First-principles data

[the Bethe-Salpeter equation for an X-ray absorption spectrum (on r2SCAN's bands)] SiClF3 (R3m): BSE-calculated cross-section σ at the first peak of the chlorine K-edge NEXAFS spectrum = 0.26 Mb